(01-13) BiInTe surface (space group P-3m1); the study of adsorption in HSE06+D4 (starting from r2SCAN+rVV10's structures); adsorption energy of oxygen from HSE06 with the D4 dispersion correction 0.77 eV; adsorption energy of sulfur from HSE06 with the D4 dispersion correction -0.28 eV; E_ads(O) − E_ads(S) (HSE06+D4) 1.043 eV
Sr3Co2O6 (space group R-3c); r2SCAN+rVV10; shear modulus G 58 GPa; Young's modulus 151 GPa